DFT results

Ta2MnS2Se4 [P3m1], magnetic ordering: ferromagnetic
functional: HSE06
magnetic moment: 0.52 μ_B/atom

VPtSe2Te2 [P-3m1], on the lattice of TaPtSe2Te2
functional: vdW-DF-cx
magnetic moment: 0.19 μ_B/atom